Computed values

At the DFT (r2SCAN) level, Tl2GeO3 (P63/m) shows a cell volume per atom of 21.6 Å³/atom. At the DFT (r2SCAN) level, Ni₃Ga₂GeSi₃ (P3m1) shows a cell volume per atom of 13.8 Å³/atom.